Calculated properties

SCAN+rVV10 run on KCu₄P₃ [R3̄m] finished: formation energy = -0.15 eV per atom
r2SCAN run on BaCoAsO₆ [P312], with the lattice vectors of BaRhAsO₆ finished: maximum spin magnetic moment on a single atom = 1.442 μB